wurtzite ZnO with 8.33% Ca on the cation sublattice, (0001) film at 0% biaxial strain, one quasi-random Zn44Ca4O48 cell; DFT (PBEsol) (remark: the same calculation in r2SCAN+rVV10 missed its lab check); ε_∞,⊥ 4.86; electronic dielectric constant along [0001] 4.94
wurtzite GaN with Mg on 4.17% of the cation sites and O on 4.17% of the anion sites, stress-free, one quasi-random Ga46Mg2N46O2 cell; r2SCAN meta-GGA (remark: the same calculation in r2SCAN+rVV10 missed its lab check); ε_∞,⊥ 5.28; electronic dielectric constant along [0001] 5.43